First-principles data

- tetragonal ScAsS [P4/nmm, no. 129]: DFT (r2SCAN) formation energy -1.51 eV/atom
- tetragonal Fe3AlSi2 [P4/mmm, no. 123]: DFT (r2SCAN) formation energy -0.27 eV/atom
- Zr2InC MAX phase [P6_3/mmc, no. 194]: DFT (r2SCAN) phonon-limited resistivity at 300 K 15.6 μΩ cm
- (1 0 2)-oriented orthorhombic ErAsTe surface [Pnma, no. 62]: r²SCAN+rVV10 (remark: may be polar) surface energy 0.92 J/m2
- Y3MnNi8 [R3m]: DFT (r2SCAN) net magnetic moment 0.45 μB/atom
- YTiSbO6 [Pna21]: hybrid DFT (HSE06) calculated least direct gap 4.61 eV, calculated band gap with spin-orbit coupling 4.52 eV, density 5.62 g/cm³, energy above competing phases -8 meV/atom
- Sr2ZnS3 [Pnma], (210) surface: DFT (r2SCAN) ionization energy 4.72 eV
- triclinic Li3Ni5O10 [P-1, no. 2], temperature: 300: Boltzmann equation in the hybrid HSE06 (remark: without scattering by spins, k-mesh untested) mean lattice thermal conductivity in HSE06 at 300 K 7.65 W/(m K), lattice thermal conductivity in its worst direction at 300 K by the Boltzmann equation in HSE06 1.79 W/(m K), ratio of the best direction's lattice thermal conductivity to the worst's at 300 K by the Boltzmann equation in HSE06 6.80
- tetragonal InO [I4/mmm, no. 139]: hybrid DFT (HSE06) calculated least direct gap 1.72 eV
- Sr4Ti3O10 [I4/mmm]: r²SCAN+rVV10, harmonic lowest optical phonon at Γ (negative if imaginary) by r2SCAN 73 cm⁻¹, highest phonon at Γ without the LO shift by r2SCAN 748 cm⁻¹, lowest phonon among the waves that double the cell (negative if imaginary) by r2SCAN -19 cm⁻¹, most imaginary phonon (negative, or 0 if there is none) by r2SCAN -19 cm⁻¹, top of the phonon spectrum by r2SCAN 842 cm⁻¹
- TiZn4 [Imma]: r²SCAN, with independent particles film's extinction coefficient k at 193 nm 2.58, film's refractive index n at 193 nm 0.66
- monoclinic Fe(SCN)2 [C2/m, no. 12]: DFT (r2SCAN) formation energy 0.11 eV/atom
- Cu2Ga2Te3Se [C2]: Boltzmann equation in r²SCAN+rVV10 share of the lattice thermal conductivity that is tunnelling between modes at 300 K by the Boltzmann equation in r2SCAN 0.82 %, ratio of the best direction's lattice thermal conductivity to the worst's at 300 K by the Boltzmann equation in r2SCAN 1.06, lattice thermal conductivity in its worst direction at 300 K by the Boltzmann equation in r2SCAN 9.77 W/(m K), mean width of the phonons, as a share of their frequency, at 300 K by the Boltzmann equation in r2SCAN 1.30 %, mean lattice thermal conductivity in r2SCAN with dispersion forces at 300 K 9.99 W/(m K)
- rhombohedral K3SbSe4 [R3c, no. 161]: AMSET without the carriers' screening of phonons (r²SCAN's bands fitted to HSE06's, with spin-orbit coupling) mobility of electrons at 600 K by AMSET 4 cm²/(V s), peak power factor with electrons at 600 K by AMSET 1.2 μW/(cm K²), Seebeck coefficient with 10¹⁹ electrons per cm³ at 600 K by AMSET -339 μV/K, peak figure of merit with electrons at 600 K for an assumed lattice 0.07, mobility of electrons at 600 K by AMSET along the second-best axis 4 cm²/(V s), rate at which polar phonons scatter electrons in the pure crystal at 600 K 421.0 per ps
- tetragonal HgIn2GeAs4 [I-42m, no. 121], temperature: 300, mass of: Hg, mass: 112.4: Boltzmann equation in r²SCAN+rVV10, with Hg's mass set to 112.4 (remark: without scattering by electrons; metallic, and in good metals electrons carry most of the heat; the lattice part leaves out scattering by electrons, so may be too high) mean lattice thermal conductivity at 300 K by the Boltzmann equation in r2SCAN, with one element's mass changed 4.53 W/(m K), lattice thermal conductivity in its best direction at 300 K by the Boltzmann equation in r2SCAN, with one element's mass changed 4.65 W/(m K), lattice thermal conductivity in its worst direction at 300 K by the Boltzmann equation in r2SCAN, with one element's mass changed 4.48 W/(m K), ratio of the best direction's lattice thermal conductivity to the worst's at 300 K by the Boltzmann equation in r2SCAN, with one element's mass changed 1.04, mean lattice thermal conductivity with one isotope of each element at 300 K by the Boltzmann equation in r2SCAN, with one element's mass changed 4.55 W/(m K), lattice thermal conductivity along a at 300 K by the Boltzmann equation in r2SCAN, with one element's mass changed 4.48 W/(m K)
- orthorhombic MgAlO(BO3) [Ccc2, no. 37]: DFT (r2SCAN) shear modulus 40 GPa, Young's modulus 105 GPa
- FeCo3Al2 [P-3m1]: revTPSS formation energy -0.43 eV/atom
- CaAg2Si2 [I4/mmm]: isotropic Eliashberg theory in r²SCAN superconducting temperature by isotropic Eliashberg theory in r2SCAN, with any correction for spin-orbit coupling 0.0 K
- orthorhombic ZrTe5 [Cmcm, no. 63]: vdW-DF3-opt2 volume 33.2 Å³/atom
- monoclinic Sr2TmTaO6 [P2_1/c, no. 14]: hybrid DFT (HSE06) (remark: 4f levels left out) calculated band gap 5.54 eV
- rhombohedral InAlO2 [R-3m, no. 166]: r²SCAN+rVV10 net magnetic moment 0.00 μB/atom
- Tb7NiI12 [R-3]: DFT (r2SCAN) bulk modulus 20 GPa
- tetragonal Nb3B2 [P4/mbm, no. 127]: DFT (r2SCAN) reflectance at 555 nm 54 %, contrast of the reflectance between polarisations at 555 nm 1 points
- hexagonal InGa3Te4 [P6_3mc, no. 186]: r²SCAN+rVV10 lattice thermal conductivity along a at 300 K by the Boltzmann equation in r2SCAN 11.80 W/(m K), lattice thermal conductivity along b at 300 K by the Boltzmann equation in r2SCAN 11.80 W/(m K), lattice thermal conductivity along c at 300 K by the Boltzmann equation in r2SCAN 0.54 W/(m K), free path beyond which half of the heat is carried at 300 K by the Boltzmann equation in r2SCAN 92.3 nm, mean lattice thermal conductivity with one isotope of each element at 300 K by the Boltzmann equation in r2SCAN 8.38 W/(m K), share of the heat-carrying phonons' scattering that is by four-phonon collisions at 300 K by the Boltzmann equation in r2SCAN 13.2 %